DFT results

PbZn₈Sn₃O₁₆ in P2 by HSE06 hybrid DFT => calculated band gap 2.77 eV
TiN(100) on a KCl(100) substrate by r²SCAN+rVV10 with HSE06 band edges (remark: this method failed a lab check: a barrier's change between two metals on one substrate) => barrier height ΦBn 1.66 eV, barrier height ΦBp 4.94 eV
Fm-3m YH2(111) on P63mc AlN(0001)A, fit 2 by r²SCAN+rVV10 with HSE06 band edges (remark: this method failed a lab check: a barrier's change between two metals on one substrate) => barrier height ΦBp 3.71 eV
β-Ga₂O₃–β-Al₀.₂₅Ga₁.₇₅O₃ heterointerface, strained to β-Al₀.₂₅Ga₁.₇₅O₃ (2̄01) by a dielectric-dependent hybrid+SOC (remark: this method failed a lab check: barrier for holes) => valence band offset (β-Ga₂O₃ relative to β-Al₀.₂₅Ga₁.₇₅O₃) -0.00447 eV
film of RuO₂(100) on TiO₂(100) [P4₂/mnm], fit 3 by r²SCAN+rVV10 (remark: this method failed a lab check: work of separation) => work of separation 2.80 J m⁻²
In₀.₄₃₇₅Ga₀.₅₆₂₅As–InP heterointerface, strained to In₀.₅Al₀.₅As (001) by HSE06+SOC => conduction band offset (InP relative to In₀.₄₃₇₅Ga₀.₅₆₂₅As) 0.297 eV, valence band offset (In₀.₄₃₇₅Ga₀.₅₆₂₅As relative to InP) 0.448 eV, calculated bandgap of In₀.₄₃₇₅Ga₀.₅₆₂₅As 0.645 eV, calculated bandgap of InP 1.39 eV
cubic ZnS(110) grown on CaGeN₂(110), fit 2 by r²SCAN+rVV10 with HSE06 band edges => valence band offset (ZnS relative to CaGeN₂) 0.370 eV, conduction band offset (ZnS relative to CaGeN₂) -0.235 eV
film of CuTe(001) on NaCl(100) by r²SCAN+rVV10 => smallest cross-interface atomic separation 3.43 Å, interface dipole -0.0495 eV